Computed values

crystal, space group, theory, result
tetragonal AlCu2AgS4, I-42m, HSE06 hybrid DFT, computed energy gap 0.00 eV
hexagonal CoTi3Zr3Se2, P-62m, DFT (PBEsol), stiffness matrix element C33 232.3 GPa; stiffness matrix element C44 99.43 GPa; Poisson's ratio (Hill) 0.268; longitudinal sound speed in the polycrystalline material 6.000 km/s; transverse acoustic velocity vT in polycrystalline form 3.378 km/s; Debye temperature (elastic) 437.1 K